First-principles data

CrNiSn (F-43m)
functional: DFT-PBEsol
remark: not the ground state
volume: 16.0 Å³ per atom

Pt2VSSe5 (P3m1, trigonal)
functional: r2SCAN+D3(BJ)
volume: 20.4 Å³ per atom

V3HfCN2 (Imm2, orthorhombic)
functional: DFT (r2SCAN)
volume: 10.7 Å³ per atom

ZnSr4 (I4/mmm, tetragonal), (100)-plane biaxial strain: +1.2%
functional: hybrid DFT (HSE06)
volume: 46.8 Å³ per atom

PbLu3C (Pm-3m, cubic)
functional: DFT (LDA)
volume: 20.2 Å³ per atom

Hf3Si2O10 (R-3m, rhombohedral)
functional: DFT-PBEsol
volume: 9.5 Å³ per atom

ordered Rb1.5K0.5CuSb (Pm, monoclinic)
functional: DFT (r2SCAN)
volume: 35.4 Å³ per atom

MgSiN2 (Cm, monoclinic)
functional: DFT (r2SCAN)
volume: 10.6 Å³ per atom

BiAgCs2Br6 double perovskite, at 3 GPa
functional: r2SCAN+D3(BJ)
volume: 32.7 Å³ per atom

O1-NiO2 (P-3m1, trigonal), ε_[0001] = +1.5%, uniaxial
functional: optB86b-vdW
remark: doubtful: it relaxed to a cell whose proportions differ from the given one's by over 8%
volume: 9.9 Å³ per atom

AlNi3 (Cmmm, orthorhombic)
functional: DFT (LDA)
volume: 10.6 Å³ per atom

GeSi8C3 (P3m1)
functional: DFT (r2SCAN)
volume: 15.0 Å³ per atom

Ir3Ge7-type Mo3Sb7, ε_[001] = +2%, uniaxial
functional: DFT-PBEsol
volume: 21.9 Å³ per atom

Mo5Ge (Cmmm)
functional: DFT (r2SCAN)
volume: 15.4 Å³ per atom

HfInNaF6 (P312, trigonal)
functional: DFT (r2SCAN)
volume: 18.1 Å³ per atom

Sc2AsSe (Pmmn, orthorhombic)
functional: DFT-PBEsol
volume: 19.8 Å³ per atom